Calculated properties

Calculations on F4K2Mn [I4/mmm] with r2SCAN+U yield a mean electron effective mass of 0.56 m_e.
Calculations on Na2PmHoSe4 [P2/m] with r2SCAN+rVV10 yield a mean electron effective mass of 0.52 m_e.
Calculations on B2O6Tl3Y [P-3m1] with DFT (r2SCAN) yield a mean electron effective mass of 0.85 m_e.
Calculations on argyrodite Ag7PSe6 with DFT (r2SCAN) yield a mean electron effective mass of 0.19 m_e.
Calculations on Br8Ca2PuTl [P2/m] with r2SCAN+rVV10 yield a mean electron effective mass of 35.00 m_e.
Calculations on Bi3Rb3Te8U [R-3m] with r2SCAN+rVV10 yield a mean electron effective mass of 4.80 m_e.
With r2SCAN+rVV10, we obtain for Ba8Bi5F [I-4] a mean electron effective mass of 0.29 m_e.
Calculations on Cs3SbTe4 [I-43m] with r2SCAN+rVV10 yield a mean electron effective mass of 0.56 m_e.
With DFT (r2SCAN), we obtain for Al2K2O7Sb2 [P-3m1] a mean electron effective mass of 0.72 m_e.
Calculations on C4H12N2O13Sr2 [P-1] with r2SCAN+rVV10 yield a mean electron effective mass of 33.00 m_e.
Calculations on Fe2MnO12P3 [C2/c] with r2SCAN+U yield a mean electron effective mass of 17.00 m_e.
With r2SCAN+U+rVV10, we obtain for Br8CaFe2 [C2/m] a mean electron effective mass of 11.00 m_e.
With r2SCAN+rVV10, we obtain for Cl6EuKRb2 [R-3m] a mean electron effective mass of 18.00 m_e.
With r2SCAN+rVV10, we obtain for BrMnSbSe2 [Pnma] a mean electron effective mass of 0.40 m_e.
Calculations on AuCl5 [Cmcm] with r2SCAN+rVV10 yield a mean electron effective mass of 0.56 m_e.
With r2SCAN+rVV10, we obtain for KScIn2Cl6 [R-3] a mean electron effective mass of 4.40 m_e.
With DFT (r2SCAN), we obtain for orthorhombic AlO3Y a mean electron effective mass of 2.00 m_e.
Calculations on ilmenite-type O3SnZn with DFT (r2SCAN) yield a mean electron effective mass of 0.23 m_e.
Calculations on AsLa3O7 [C2/m] with DFT (r2SCAN) yield a mean electron effective mass of 0.68 m_e.
Calculations on Au2CdO4 [I4_1/a] with DFT (r2SCAN) yield a mean electron effective mass of 3.10 m_e.
With r2SCAN+rVV10, we obtain for Cl7TiTl3 [Cm] a mean electron effective mass of 4.80 m_e.
Calculations on K5CmO5 [C2/m] with DFT (r2SCAN) yield a mean electron effective mass of 5.50 m_e.
Calculations on B2LaLiO6Rb2 [P2_1/c] with DFT (r2SCAN) yield a mean electron effective mass of 0.61 m_e.
With r2SCAN+U, we obtain for MnVF4 [Cmmm] a mean electron effective mass of 0.56 m_e.
With r2SCAN+rVV10, we obtain for BeH3P [C2] a mean electron effective mass of 0.73 m_e.
With DFT (r2SCAN), we obtain for F8In3Pa [Pm-3m] a mean electron effective mass of 2.40 m_e.
Calculations on CdKPS4 [P2_1/m] with r2SCAN+rVV10 yield a mean electron effective mass of 0.86 m_e.
With r2SCAN+rVV10, we obtain for AuGa4S7 [Pmn2_1] a mean electron effective mass of 3.40 m_e.
Calculations on C6H16Cl2N2 [P2_1/c] with r2SCAN+rVV10 yield a mean electron effective mass of 1.40 m_e.
Calculations on C14H17ClN2 [P-1] with r2SCAN+rVV10 yield a mean electron effective mass of 2.60 m_e.
Calculations on Cl6RbScSr [P-31c] with r2SCAN+rVV10 yield a mean electron effective mass of 42.00 m_e.
With r2SCAN+rVV10, we obtain for AlH5C6OCl2 [P-1] a mean electron effective mass of 2.10 m_e.